Calculated properties

When Ca2PtZn2 (space group C2/c) is calculated with r2SCAN meta-GGA, the quadrupole coupling size (Zn) is 22.4 MHz and the highest NQR line (Zn) is 6.45 MHz.
When KNaLaNbO5 (space group P4/nmm) is calculated with r2SCAN meta-GGA, the electrons per atom (filled shells, K 3p) is 6.0, the band centre from the valence band top (filled shells, K 3p) is -12.49 eV, the electrons per atom (filled shells, La 5d) is 1.1, the band centre from the valence band top (filled shells, La 5d) is -2.28 eV, the electrons per atom (filled shells, La 4f) is 0.2 and the band centre from the valence band top (filled shells, La 4f) is -1.07 eV.
We ran r2SCAN meta-GGA on ZnNdAsO (space group P4/nmm, #129) and found that its bulk modulus is 79 GPa.
We ran r2SCAN meta-GGA on GaCd2Pd (space group P63/mmc, #194) and found that its width of hyperbolic range is 0.10 eV and its mean interband ε2 from 800 to 2500 nm is 14.
When Au5Ag5Pt2 (space group C2/m, #12) is calculated with r2SCAN meta-GGA, the resistivity times mean free path along worst axis is 18.3 ×10⁻¹⁶ Ω m².
We ran r²SCAN with spin–orbit coupling on CdI2-type HfSe2 and found that its valence split off energy is 0.54 eV, its valence spin splitting is 0.00 meV, its valence spin splitting coefficient α is 0.00 eV Å, its conduction spin splitting is 0.00 meV and its conduction spin splitting coefficient α is 0.00 eV Å.
We ran r2SCAN meta-GGA on Rh4SiAs3 (space group Pm) and found that its interband ε2 (3 eV) is 17 and its interband ε2 (5 eV) is 12.
When Ag5GaAl6 (space group C2/m) is calculated with r2SCAN meta-GGA, the elastic constant (C11) is 127 GPa, the elastic constant (C12) is 75.7 GPa, the elastic constant (C13) is 67.3 GPa, the elastic constant (C22) is 133 GPa, the elastic constant (C23) is 69.3 GPa and the elastic constant (C33) is 187 GPa.
We ran r2SCAN meta-GGA on tetragonal AgO and found that its mean Bader basin volume (Ag) is 15.9 Å³ and its mean Bader basin volume (O) is 11.0 Å³.
We ran r2SCAN meta-GGA on Hg2ZrMg (space group P4/mmm, #123) and found that its volume is 21 Å³ per atom.
We ran r2SCAN meta-GGA on orthorhombic Ag2SO4 and found that its shear modulus is 10.9 GPa, its Young's modulus is 31.0 GPa, its Poisson ratio is 0.42, its density is 5.41 g/cm³, its hydrostatic bulk modulus is 64.5 GPa and its universal anisotropy index is 1.1. As measured, it has a density of 5450 kg/m³ (302 K).
We ran r²SCAN+rVV10 on Lu2BaTe4 (space group Pnma, #62) and found that its energy of formation is -1.8 eV per atom.
When Al3Ti2Hf4C3 (space group C2/c, #15) is calculated with r2SCAN meta-GGA, the states at the Fermi level is 0.31 per eV per atom.
When Ni2Mn3NbP6O24 (space group P1, #1) is calculated with r²SCAN+U, the nearest neighbours (P–O) is 1.49 Å, the nearest neighbours (Mn–O) is 1.85 Å, the nearest neighbours (Nb–O) is 1.89 Å and the nearest neighbours (Ni–O) is 2.05 Å.
When La6SnSe3S2 (space group C2/m) is calculated with r²SCAN+rVV10, the volume is 28 Å³ per atom.
We ran r2SCAN meta-GGA on Pt2BaSb2 (space group C2/m, #12) and found that its theoretical band gap is 0.0 eV. In experiments on it, the band gap is 0 eV (monoclinic variant of CaBe2Ge2 type, a metal, no gap).